First-principles data

trigonal SSeZn2 (P3m1), under biaxial strain of +2% in the (0001) plane | PBE | energy relative to the unstrained cell: 6.240 meV/atom | mean in-plane stress, positive in tension: 2.458 GPa
tetragonal Ba2O6TiZr (P4/mmm), under biaxial strain of -3% in the (001) plane | PET-OMat-S (machine-learned potential) | energy relative to the unstrained cell: 27.41 meV/atom | mean in-plane stress, positive in tension: -10.96 GPa
tetragonal IrMn (P4/mmm), uniaxial [110] strain of +1.5% | MACE-MPA-0 (machine-learned potential) | energy relative to the unstrained cell: 1.596 meV/atom | uniaxial stress, positive in tension: 2.428 GPa
orthorhombic MoO9W2 (Cmmm), +3% axial strain along [001] at fixed cross-section | SevenNet-0 (machine-learned potential) | energy relative to the unstrained cell: 20.93 meV/atom | uniaxial stress, positive in tension: 14.97 GPa
ScIn2N3 (Cmc21), -0.5% uniaxial strain along [001] | r2SCAN | energy relative to the unstrained cell: 0.167 meV/atom | uniaxial stress, positive in tension: -0.590 GPa
Sc3In3GaN7 (R3m), +2.25% biaxial strain in the (0001) plane | PBEsol (remark: doubtful) | energy relative to the unstrained cell: 15.12 meV/atom
tetragonal C5Si4Sn (I-4m2), [100], [001] shear strain component = +5.4% | PBEsol+D3 | energy relative to the unstrained cell: 20.08 meV/atom | shear stress: 10.43 GPa
tetragonal CoNiSi4 (P4/mmm), under biaxial strain of -1% in the (001) plane | GFN1-xTB (tight binding) | energy relative to the unstrained cell: 1.067 meV/atom | mean in-plane stress, positive in tension: -1.118 GPa
SiC (P63mc), +0.8% biaxial strain in the (0001) plane | PBE | energy relative to the unstrained cell: 2.340 meV/atom | mean in-plane stress, positive in tension: 4.482 GPa
Sn2GeSi (Pmm2), +2% biaxial strain in the (001) plane | GFN1-xTB (tight binding) | energy relative to the unstrained cell: 4.983 meV/atom | mean in-plane stress, positive in tension: 1.418 GPa
1T-S2Ti, under biaxial strain of -1% in the (0001) plane | GFN1-xTB (tight binding) (remark: doubtful: it relaxed to a cell whose proportions differ from the given one's by over 8%) | energy relative to the unstrained cell: 1.338 meV/atom | mean in-plane stress, positive in tension: -1.302 GPa
wurtzite AlN (P63mc), under biaxial strain of -0.8% in the (10-10) plane | MEAM (force field) | energy relative to the unstrained cell: 1.250 meV/atom | mean in-plane stress, positive in tension: -2.397 GPa